Computed values

formula & symmetry & case & functional & conduction band minimum below the vacuum level [eV] \\
\hline
Si$_{3}$GeSn$_{2}$ & Imm2, no. 44 & (100)-oriented surface, hydrogen-terminated film, 4.1 Å thick & revPBE & 3.34 \\